Calculated properties

VIO5 (No. 4)
functional: r2SCAN+rVV10
average volume per atom: 13 Å^3/atom

Cu5AlS4 (No. 82)
functional: DD-RSH-CAM with spin-orbit coupling
calculated smallest vertical gap relative to the band gap Eg, both from DD-RSH-CAM: 0.05 eV

TaZnGa2 (I-4m2), (101) surface
functional: DFT (r2SCAN)
specific surface energy: 1.7 J/m²

Hf2ZrNbWC5 (No. 160)
functional: DFT (r2SCAN)
crystal density: 11.07 g/cc
energy above the lowest-energy combination of other phases: 42 meV/atom
cohesion energy: 7.86 eV per atom
density of states at the Fermi level: 0.29 per eV per atom